First-principles data

| formula | symmetry | case | method | remark | result |
|---|---|---|---|---|---|
| InGaZnO4 in a low-density amorphous state at 5.24 g/cm³ | - | O atom (bonded to 1 In, 1 Ga and 1 Zn; 2.87 Å from the defect) at an O vacancy holding one H (charge -1; as H on metal; the missing O was bonded to 1 Ga and 2 Zn; nearest metals Zn at 1.6 Å, Ga at 1.7 Å, Zn at 2.1 Å, Zn at 2.8 Å and Zn at 3.7 Å) | r2SCAN | such values missed their lab check; a learned potential made the glass; it may ionize in a larger cell; metals trap two of the electrons, and in HSE06 such forms are almost never as stable as charge +1 | quadrupole coupling C_Q of ¹⁷O 4.81 MHz; field-gradient asymmetry η 0.66 |
| clean AlN(10-10) | - | surface N atom (bonded to 3 Al, and to C of the adsorbate; 0.1 Å above the adsorbate-free surface's top heavy atom) beside reacted acetylacetone (enol) (split into C5H7O2 (on Al and N) and H (on N)), at a coverage of 1.08/nm² | r²SCAN+rVV10 | other products may be lower | shortest bond length N-Al 1.90 Å; longest bond length N-Al 1.93 Å; bond length N-C (to the adsorbate) 1.56 Å |
| elementary step Ir(C2H4)F5* → IrF5* + C2H4* on IrAl(110) with mixed Al/Ir termination | - | - | optB88-vdW//rev-vdW-DF2 | this method puts whole depositions too far uphill | reaction energy (each species adsorbed separately) -1.10 eV |
| the aqueous equilibrium [V(H2O)6]³⁺ + F⁻ ⇌ [VF(H2O)5]²⁺ + H2O | - | - | PBE0-D3(BJ)/SMD//B3LYP-D4 with 12 explicit outer waters | the same calculation in ωB97M-V/SMD missed its lab check; the method's mean absolute error on like measurements is 2.2 log units | log10 of the binding constant at 25 °C 3.8 |
| rutile SnO2 | - | N_O–V_O complex, charge +2, spin 1/2, about C2v symmetry, nucleus: Sn with 5 O at 2.03 to 2.06 Å and 1 N at 2.25 Å, 2.25 Å from the atom with the most spin | r²SCAN on HSE06 geometries | - | net spin on the atom (in its Voronoi cell) -0.005 electrons |
| Si-terminated fluorite NiSi2(111) / 7 atomic planes of N-terminated rock-salt TaN(111) / Si-terminated fluorite NiSi2(111) junction | - | lowest layer named first, shared in-plane supercell holding 3:4:3 surface cells, peak strain 3%, angle between close-packed rows across the lower interface 30°, across the upper 30°, metal on both sides oriented alike | PBEsol | the same calculation in r2SCAN missed its lab check; an idealized interface | work of adhesion (between the TaN and the upper NiSi2) 1.30 J/m² |
| bare Si(001)-2×1 surface | - | reaction NH3(g) → NH2* + H* (dissociative adsorption) at the two atoms of one dimer (bare Ge and bare Ge), surface cell area 2.36 nm² | transition-state theory on rev-vdW-DF2//r²SCAN+rVV10 | r2SCAN+rVV10 missed its lab check on barriers; the adsorbed state is at another site | log10 of the rate constant of crossing the barrier in s⁻¹ (from the adsorbed state, 400 °C) 1.3; log10 of the rate constant of crossing the barrier in s⁻¹ (from the adsorbed state, 600 °C) 3.9; log10 of the rate constant of crossing the barrier in s⁻¹ (from the adsorbed state, 800 °C) 5.6; log10 of the rate constant of crossing the barrier in s⁻¹ (from the adsorbed state, 1000 °C) 6.8 |
| dissociation of MoO(HCl)NCl2* into MoONCl2* and HCl* on Mo/N-terminated β-Mo2N(001) | - | - | r²SCAN+rVV10//rev-vdW-DF2 | the same calculation in rev-vdW-DF2 missed its lab check; the surface itself rearranges; only an estimate, as no saddle converged | activation barrier from the adsorbed reactant 3.03 eV |
| diffusion of subsurface F toward the Al/Rh-terminated RhAl(110) surface | - | 1.3 F atoms/nm², from its most stable site 2.15 to 4.3 Å deep to that on the surface | RPBE on rescaled rev-vdW-DF2 geometries | not checked against measurements | overall barrier (without zero-point energy) 0.32 eV |
| antipolar Pbca-Hf0.75Zr0.25O2 with 1.56% O-site vacancies that are not charge-compensated | - | unstressed, disorder represented by a single Hf24Zr8O63 quasirandom cell | PBEsol | not checked against measurements | energy relative to the polar Pca21 phase -16.1 meV per formula unit |
| gas-phase dissociative ionization e⁻ + Hf(NH2)2(NMe2) → Hf(NH2)(NMe2)⁺ + NH2 + 2 e⁻ | - | - | ωB97M-V//ωB97X-D3(BJ) | not checked against measurements | thermochemical threshold energy at 0 K 10.37 eV |
| α-SnO | P4/nmm | Zr on Sn's site, with the pure elements as reservoirs | r²SCAN+rVV10 with HSE06 band edges | an unsure finite-size correction; not checked against measurements | formation energy with Fermi level in mid gap -2.52 eV; most stable charge with Fermi level in mid gap 1 e |
| the aqueous cleavage of the Si-O bond of Si(OSiH3)(OH)2-OSiH3 (a cluster model of SiO2) by HF | - | 1 further explicit water, etchant at 1 mol/L, associative path | ωB97M-V/SMD//B3LYP-D4 | this method missed its lab check | electronic energy of the product complex relative to the separated reactants -42.2 kJ/mol |
| aqueous species CrO3F⁻ | - | tetrahedral configuration, multiplicity 1 | B3LYP-D4/C-PCM with 12 explicit outer waters | - | mean bond length from Cr to F 1.777 Å; mean bond length from Cr to oxo 1.597 Å; number of hydrogen bonds donated to the outer waters 0.00; number of hydrogen bonds accepted from the outer waters 6 |
| MoI4 on the Mo/Si-terminated (110) surface of tetragonal MoSi2 | - | - | RPBE//rev-vdW-DF2 | the same calculation in rev-vdW-DF2 missed its lab check | adsorption energy (negative if bound) -3.82 eV; formation energy (against Mo(s), HI(g) and H2(g)) -4.95 eV |
| (110)-oriented germanium in which every top surface atom carries one H atom | - | etch step (*Ge)(*GeH)2GeH + H2O(g) + NH3(g) → (*Ge)(*GeH)2Ge(OH) + H2(g) + NH3(g) (H2O replacing H, with NH3 as the proton's relay), 1.36 nm² supercell | transition-state theory on HSE06-D3(BJ)//r²SCAN+rVV10 | r2SCAN+rVV10 missed its lab check on barriers | log10 of the rate constant of crossing the barrier in s⁻¹ (from the adsorbed state, 25 °C) -15.5; log10 of the rate constant of crossing the barrier in s⁻¹ (from the adsorbed state, 250 °C) -4.7; log10 of the rate constant of crossing the barrier in s⁻¹ (from the adsorbed state, 600 °C) 1.0 |
| gas-phase reaction Si(NEtMe)4 → Si(NEtMe)3 + NEtMe | - | - | a collision-limit estimate on PBE0-D3(BJ) | not checked against measurements | log10 of an upper bound on the high-pressure rate constant in s⁻¹ (200 °C) -21.9; log10 of an upper bound on the high-pressure rate constant in s⁻¹ (300 °C) -14.5; log10 of an upper bound on the high-pressure rate constant in s⁻¹ (400 °C) -9.2 |
| monoclinic ZrO2(-111), hydroxylated (4.5 bridging OH per nm²) | - | reaction O-H* + MoO2Cl2 → O-MoO2Cl* + HCl at a full inhibitor layer of aniline (bound by aniline + OH* → C6H6N* + H2O; 2.3 per nm²), lateral cell area 1.33 nm², under 10 Pa of gas | transition-state theory on rev-vdW-DF2//r²SCAN+rVV10 | not checked against measurements; from a constrained structure, not a true saddle; the products lie above the transition state; with estimated vibrations | Arrhenius activation energy of the reaction from the adsorbed state (400 °C) 1.54 eV; log10 of the rate constant of the reaction from the adsorbed state in s⁻¹ (400 °C) 1.7; log10 of the reaction probability per collision (400 °C) -3.8 |
| α-quartz SiO2 | - | Zr_Si–H_i complex, charge +1, C1 symmetry, atom: the defect's H, with 1 O as neighbours | r2SCAN | - | single-atom (Einstein) wavenumber (stiffest axis, with all other atoms held) 3195 cm-1; single-atom (Einstein) wavenumber (middle axis, with all other atoms held) 1128 cm-1; single-atom (Einstein) wavenumber (softest axis, with all other atoms held) 621 cm-1 |
| F at the coincidence interface of Mo(110) with Si-terminated 3C-SiC(111) | - | most stable interstitial site, one solute atom per 0.84 nm², matched at 6:5 surface cells, rotated by 19.5°, SiC strained by 2.3% and 0.2% | r2SCAN | not checked against measurements; an idealized interface, with no sites tried inside the SiC | segregation energy from a substitutional site in bulk Mo (negative if bound) -2.75 eV |
| Σ21 (4-21)[11-2] symmetric tilt grain boundary in rock-salt TiN | - | - | r²SCAN + Landauer transport | this method missed its lab check on pure metals' clean boundaries; may not be converged | specific resistance 1.72 fΩ m²; mean electron reflection probability 68.2 %; Landauer conductance per area 0.3976 ×10¹⁵ S/m² |
| a free-standing (101) film of 4 cation layers cut from polar orthorhombic (Pca21) Hf0.5Zr0.5O2 | - | polar axis c, Hf and Zr in alternate planes, with 3 H2O taken up on each face and 1 × (H⁺ taken off on the positive face and H⁺ added on the negative face) per 37 Å² cell | HSE06 on r²SCAN+rVV10 geometries | not checked against measurements; sensitive to the arrangement of H; the k-mesh can miss a band edge | ionisation energy (polarization's positive face) 7.69 eV; ionisation energy (polarization's negative face) 6.45 eV; electron affinity (polarization's positive face) 2.13 eV; electron affinity (polarization's negative face) 0.89 eV; computed band gap (counting any surface states) 5.55 eV |
| wurtzite GaN | P63mc, no. 186 | Ge_Ga–H_i complex, energetically preferred configuration in each charge state | HSE06 | not checked against measurements | relaxation volume (charge 0) 1.8 Å³; slope of the formation energy with tensile biaxial strain in the (001) plane (charge 0) -2 meV/%; slope of the formation energy with tensile strain under uniaxial stress along [100] (charge 0, minimum over orientations) -16 meV/%; slope of the formation energy with tensile strain under uniaxial stress along [100] (charge 0, maximum over orientations) 7 meV/% |
| neutral N atom interacting with a neutral Zr atom in vacuum | - | spin treatment: unrestricted, state: lowest found | scalar-relativistic r²SCAN | - | net number of unpaired spins (1 Å apart) 1; net number of unpaired spins (1.1 Å apart) 1; net number of unpaired spins (1.2 Å apart) 1; net number of unpaired spins (1.3 Å apart) 1; net number of unpaired spins (1.4 Å apart) 1; net number of unpaired spins (1.5 Å apart) 1 |